PbGeSSe in Pm, -2.4% biaxial strain in the (001) plane by PBE0 -> theoretical lowest direct band-gap energy E_dir 1.771 eV
HfGeSi2O8 in Pm by PBEsol -> formation energy per atom -2.66 eV atom⁻¹